Calculated properties

Task: estimate the r²SCAN result for orthorhombic AuGa$_{2}$Y (space group Cmcm, orthorhombic).
Answer: ε$_{1}$ at 633 nm 3.7 and imaginary part of the dielectric function at 633 nm 25

Q: What does r²SCAN give for Hf3CuBi (space group C2/m)?
A: The ε$_{1}$ at 633 nm is 1.7 and the imaginary part of the dielectric function at 633 nm is 20.

Q: What does r²SCAN give for orthorhombic In$_{3}$Sn (space group Immm, orthorhombic)?
A: The ε$_{1}$ at 633 nm is -38 and the imaginary part of the dielectric function at 633 nm is 18.

Task: estimate the r²SCAN result for tetragonal AuBa$_{2}$Ga$_{4}$Zn$_{3}$ (space group P-4m2, tetragonal).
Answer: ε$_{1}$ at 633 nm -6.1 and imaginary part of the dielectric function at 633 nm 15

Task: estimate the r²SCAN result for Hf3Mo2Ag (space group P4/mmm).
Answer: ε$_{1}$ at 633 nm -3.6 and imaginary part of the dielectric function at 633 nm 13

Task: estimate the r2SCAN+rVV10 result for tetragonal AgBiSn$_{2}$ (space group P4/mmm, tetragonal).
Answer: ε$_{1}$ at 633 nm -27 and imaginary part of the dielectric function at 633 nm 25

Task: estimate the r²SCAN result for AlTa4S8 (space group F-43m).
Answer: ε$_{1}$ at 633 nm 8.9 and imaginary part of the dielectric function at 633 nm 4.3

Task: estimate the r²SCAN result for orthorhombic InMg$_{5}$Sn$_{6}$ (space group Immm, orthorhombic).
Answer: ε$_{1}$ at 633 nm -25 and imaginary part of the dielectric function at 633 nm 20

Task: estimate the r²SCAN result for tetragonal In$_{2}$Pd$_{3}$Zr (space group P4/mmm, tetragonal).
Answer: ε$_{1}$ at 633 nm -11 and imaginary part of the dielectric function at 633 nm 15

Task: estimate the r²SCAN result for hexagonal Ge$_{2}$RhSn$_{3}$Y$_{3}$ (space group P-62m, hexagonal).
Answer: ε$_{1}$ at 633 nm -2.6 and imaginary part of the dielectric function at 633 nm 23

Q: What does r²SCAN give for Ca2Au12Zn5 (space group R-3m)?
A: The ε$_{1}$ at 633 nm is -17 and the imaginary part of the dielectric function at 633 nm is 9.6.

Task: estimate the r²SCAN result for rhombohedral Au$_{3}$Sc$_{4}$Zn (space group R-3m, rhombohedral).
Answer: ε$_{1}$ at 633 nm -1.2 and imaginary part of the dielectric function at 633 nm 8.7

Task: estimate the r²SCAN result for Li13Sn5 (space group P-3m1).
Answer: ε$_{1}$ at 633 nm 0.99 and imaginary part of the dielectric function at 633 nm 11

Q: What does r²SCAN give for tetragonal La$_{2}$Pd$_{5}$Sn (space group I4mm, tetragonal)?
A: The ε$_{1}$ at 633 nm is -1.1 and the imaginary part of the dielectric function at 633 nm is 17.

Task: estimate the r²SCAN result for tetragonal Ge$_{2}$MnZr (space group P4/nmm, tetragonal).
Answer: ε$_{1}$ at 633 nm 3.8 and imaginary part of the dielectric function at 633 nm 25

Q: What does r2SCAN+rVV10 give for rhombohedral BaCuPdSr (space group R3m, rhombohedral)?
A: The ε$_{1}$ at 633 nm is -1.6 and the imaginary part of the dielectric function at 633 nm is 7.7.

Task: estimate the r²SCAN result for orthorhombic BaCu$_{3}$In$_{2}$ (space group Cmcm, orthorhombic).
Answer: ε$_{1}$ at 633 nm -8.4 and imaginary part of the dielectric function at 633 nm 18

Task: estimate the r²SCAN result for tetragonal InLa$_{2}$Rh$_{5}$Zn$_{2}$ (space group P4/mbm, tetragonal).
Answer: ε$_{1}$ at 633 nm -1.2 and imaginary part of the dielectric function at 633 nm 17

Task: estimate the r²SCAN result for rhombohedral AgMg$_{4}$Rh$_{3}$ (space group R-3m, rhombohedral).
Answer: ε$_{1}$ at 633 nm -8.0 and imaginary part of the dielectric function at 633 nm 17

Task: estimate the r2SCAN+rVV10 result for monoclinic BiRhSr (space group P2$_{1}$/c, monoclinic).
Answer: ε$_{1}$ at 633 nm 0.47 and imaginary part of the dielectric function at 633 nm 15

Task: estimate the r²SCAN result for tetragonal CoGaIrNb (space group I-4m2, tetragonal).
Answer: ε$_{1}$ at 633 nm 8.8 and imaginary part of the dielectric function at 633 nm 30

Task: estimate the r²SCAN result for monoclinic Cu$_{3}$Pd$_{7}$ (space group C2/m, monoclinic).
Answer: ε$_{1}$ at 633 nm -13 and imaginary part of the dielectric function at 633 nm 18

Q: What does r²SCAN give for YPd15Sn4 (space group P4/mmm)?
A: The ε$_{1}$ at 633 nm is -7.0 and the imaginary part of the dielectric function at 633 nm is 32.

Task: estimate the r²SCAN result for monoclinic Ga$_{2}$La$_{3}$Si$_{4}$ (space group C2/m, monoclinic).
Answer: ε$_{1}$ at 633 nm -1.9 and imaginary part of the dielectric function at 633 nm 17